Calculated properties

Calculations on the splitting of FeH(g) into atomic iron and atomic hydrogen with CCSD(T)//ωB97X-D3(BJ) (remark: not checked against measurements; spin-contaminated) yield a bond dissociation energy at 0 K of 1.77 eV. With rev-vdW-DF2//r2SCAN+rVV10, we obtain for H2 adsorbed on amorphous SiO₂ with 4.1 OH nm⁻² after the reaction O-H* + WF₆ → O-WF₅* + HF (A = 1.45 nm² per cell) (remark: not checked against measurements; one patch of a glass that a learned potential made; the reference surface relaxed to a lower form; the slab has a lower form) a molecular adsorption energy (negative if bound) of -0.05 eV. Calculations on a Zn atom (neighbours O at 1.90, 1.93 and 2.00 Å; nearest metal Zn at 2.62 Å; 1.88 Å from the defect) at an O vacancy holding one H (charge 0; as H on metal; the missing O was bonded to 4 Zn; nearest metals Zn at 1.9 Å, Zn at 1.9 Å, Zn at 1.9 Å, Zn at 2.7 Å and Zn at 2.9 Å) in amorphous Ga-Zn mixed oxide with a molar Ga-to-Zn ratio of 1:5 with HSE06 on r2SCAN geometries (remark: a learned potential made the glass; it may ionize in a larger cell; this form is never the stable one in HSE06) yield a net s spin on the atom (in its PAW sphere) of 0.054 electrons, a net p spin on the atom (in its PAW sphere) of 0.054 electrons and a net d spin on the atom (in its PAW sphere) of 0.013 electrons. Calculations on a surface Ge atom (bonded to 3 Ge, and to Cl of the adsorbate; 0.7 Å below the adsorbate-free surface's top heavy atom) beside intact adsorbed MoO2Cl2 on bare Ge(100), with buckled dimers (p(2×2)) (coverage 0.78 per nm²) with r2SCAN on r2SCAN+rVV10 geometries yield a Bader charge of Ge (ground state) of 0.24 e and a Bader charge of Ge (with the core hole, counting its charge) of -0.01 e. Calculations on the gas-phase reaction Cu(hfac)2(NMe3) → Cu(hfac)2 + NMe3 (hfac: hexafluoroacetylacetonato) with a collision-limit estimate on r2SCAN-D4//PBE0-D3(BJ) (remark: not checked against measurements) yield a log10 of an upper bound on the high-pressure rate constant in s⁻¹ (200 °C) of 10.1, a log10 of an upper bound on the high-pressure rate constant in s⁻¹ (300 °C) of 11.5 and a log10 of an upper bound on the high-pressure rate constant in s⁻¹ (400 °C) of 12.5. With rev-vdW-DF2 on r2SCAN+rVV10 geometries, we obtain for one H2 molecule in a-MgSiO₃ (at one cell's limiting aperture, a ring window of 4 Mg, 1 Si and 5 O atoms, centered 1.81 Å from the closest atom of the undeformed glass, nearest contact H–O 1.87 Å) (remark: not checked against measurements; a learned potential made the glass; bonds of the glass change; counted from a lower form of the glass) a barrier to permeation (highest point of the easiest path through the glass, relative to the free gas) of 1.07 eV and a barrier to diffusion (highest point of the easiest path through the glass, relative to the lowest site) of 1.16 eV. Calculations on an In atom (with a share of the trapped electrons; neighbours O at 2.19, 2.29, 2.36 and 2.45 Å; nearest metal Zn at 2.55 Å; 2.69 Å from the defect) at interstitial H (charge -1; as a hydroxyl; nearest metals Zn at 2.5 Å, In at 2.7 Å, Ga at 2.7 Å, Ga at 2.9 Å and Ga at 3.0 Å) in amorphous In-Ga-Zn oxide (In:Ga:Zn = 2:1:2) with r2SCAN ΔSCF (remark: not checked against measurements; a learned potential made the glass; it may ionize in a larger cell; metals trap two of the electrons, and in HSE06 such forms are almost never as stable as charge +1; includes a lasting rearrangement of the glass; without the cell's charged background, about 0.2 eV higher per unit of positive charge) yield a core-level In 3d binding-energy shift (relative to its element's mean in the defect-free film) of -0.53 eV. Calculations on the gas-phase reaction ZrCl2(OiPr)2 → ZrCl(OiPr)2 + Cl with a collision-limit estimate on ωB97M(2)//PBE0-D3(BJ) (remark: not checked against measurements) yield a log10 of an upper bound on the high-pressure rate constant in s⁻¹ (200 °C) of -37.6, a log10 of an upper bound on the high-pressure rate constant in s⁻¹ (300 °C) of -28.1 and a log10 of an upper bound on the high-pressure rate constant in s⁻¹ (400 °C) of -21.3.